First-principles data

Task: estimate the MEAM (force field) result for C15 TiCo2 (space group Fd-3m) (+3% biaxial strain in the (110) plane, other dimensions held).
Answer: lowest optical phonon at the zone centre (negative if imaginary) 86.98 cm⁻¹

Task: estimate the DFT (PBEsol) result for NiCo2Sn2 (space group P-6m2) (remark: not the ground state).
Answer: net magnetic moment 0.39 μB per atom

Task: estimate the r2SCAN meta-GGA result for Cd6SnO8 (space group Fm-3m) (remark: without LO-TO splitting).
Answer: highest zone-center phonon frequency 550 cm⁻¹

Q: What does PET-OMat-S (machine-learned potential) give for Ag3VTe4 (space group P-43m) (+2% biaxial strain in the (110) plane, other dimensions held) (remark: without LO-TO splitting)?
A: The highest zone-center phonon frequency is 255 cm⁻¹.